CoNiBr4, sheet, +1.5% biaxial strain in its plane; DFT (LDA); total magnetic moment per atom: 0.8 μ_B/atom
B2PN [#115], -2.4% biaxial strain in the (001) plane; GFN1-xTB (tight binding); atomic volume: 9 Å³ per atom
CdPb3Te4 [#221], +2.4% biaxial strain in the (001) plane, other dimensions held; DFT-PBEsol (remark: doubtful: the k-mesh, or the interpolation on it, may be too coarse); density of states within about 0.2 eV of the Fermi energy: 0.106 states/eV per atom
GeSi3 [#160]; DFT-PBEsol; a-axis length: 3.880 angstrom; c lattice constant: 19.00 angstrom; volumetric mass density: 3.155 g/cc; average nearest-neighbour interatomic distance: 2.363 angstrom; shortest center-to-vertex distance in the Si coordination polyhedron: 2.350 angstrom; first-shell Si bond distance (max.): 2.401 angstrom